With PBEsol, we obtain for BaSrTa2O6 (P4/mmm) an elastic constant C33 of 400.3 GPa, an elastic constant C44 of 64.48 GPa, a Poisson's ratio (Hill average) of 0.298, a longitudinal speed of sound in a polycrystal of 6.114 km/s, a transverse speed of sound in a polycrystal of 3.282 km/s and an elastic Debye temperature of 461.4 K.
With PBEsol, we obtain for Ge7SSe5Te (R3m) a lattice constant a of 3.935 Å, a lattice constant c of 69.17 Å, a density of 5.708 g/cm³ and a mean distance to the nearest neighbour of 2.675 Å.
Calculations on In3B2AsSb4 (R3m, rhombohedral) with r2SCAN yield a lowest optical phonon at the zone centre (negative if imaginary) of 25.67 cm⁻¹.
Experimentally, Mg2Ge (Fm-3m) has a band gap of 0.57 eV (0 K, indirect). With optB88-vdW, we obtain for Mg2Ge (P-62m, hexagonal) a calculated band gap of 0.0 eV.
With vdW-DF-cx, we obtain for ordered TiTa0.5Nb0.5Cu4 (C2/m, monoclinic) (remark: doubtful: it includes the strain energy of another functional's geometry) a formation energy of -0.1 eV per atom.
With PBEsol, we obtain for Ba2SrCd2 (P-3m1) (remark: without LO-TO splitting) a highest zone-center phonon frequency of 110 cm⁻¹.
With BEEF-vdW, we obtain for Mg3Hf3Cu3Zn2In (Imm2, orthorhombic) a volume of 18 Å³ per atom.
With PBEsol, we obtain for In4S2Te3Se (P1) (+2% biaxial strain in the (010) plane, other dimensions held) (remark: without LO-TO splitting) a highest zone-center phonon frequency of 322 cm⁻¹.
Calculations on Ga3BNAs3 (Amm2) with BEEF-vdW yield a volume of 18 Å³ per atom.
Calculations on H2AlBr5 (P1) with r2SCAN+D3(BJ) yield a formation energy of -0.9 eV per atom.
With HSE06, we obtain for ordered Zr0.75Hf0.25O2 (I-42m, tetragonal) a calculated smallest direct gap of 5.882 eV.
Calculations on CuNiSb2 (P-3m1) with PBEsol+DMFT yield a calculated band gap of 0.0 eV.